Computed values

r2SCAN+rVV10 predicts that CsNaY3(O2)F9 (P1) has a ΔH_f of -3.77 eV per atom.